In4Ga2AlAs7 (Cm), Ga_i×, 42 atoms per supercell; HSE06; theoretical widest gap near the Fermi level 0.689 eV; theoretical gap between filled and empty levels 0.000 eV
SnGeS2Se2 (P3m1); LC-ωPBE (remark: doubtful); theoretical widest gap near the Fermi level 5.141 eV; theoretical gap between filled and empty levels 5.141 eV
orthorhombic SrZrO3 (Pnma); HSE06; theoretical widest gap near the Fermi level 5.327 eV; theoretical gap between filled and empty levels 5.327 eV
LiNbO2 (R3m); DD-RSH-CAM; theoretical widest gap near the Fermi level 2.671 eV; theoretical gap between filled and empty levels 2.671 eV